First-principles data

compound & space group & case & functional & remark & A$_{iso}$(⁷⁵As) [MHz] & ⁷⁵As anisotropic HFCC (A∥ − A$_{iso}$)/2 [MHz] \\
\hline
zinc-blende GaAs & F-43m & Sn on As's site, charge 0, spin 1/2, about C1 symmetry, nucleus: As with 4 Ga at 2.45 to 2.48 Å, 3.98 Å from the atom with the most spin & HSE06 & probably depends on the cell's size; sensitive to the k-mesh; the isotropic part lacks core polarization; in a test radical the isotropic part was over 25% off the all-electron value & 20.7 & 20.6 \\
wurtzite GaN & P63mc & As on N's site next to Fe on Ga's site, charge +2, spin 5/2, about Cs symmetry, nucleus: As with 1 Fe at 2.32 Å and 3 Ga at 2.35 to 2.42 Å, part of the defect, 2.32 Å from the atom with the most spin & DD-PBE0 on HSE06 geometries & a state with opposed spins is lower; not HSE06's ground state; the isotropic part lacks core polarization & 3.18 & 37.6 \\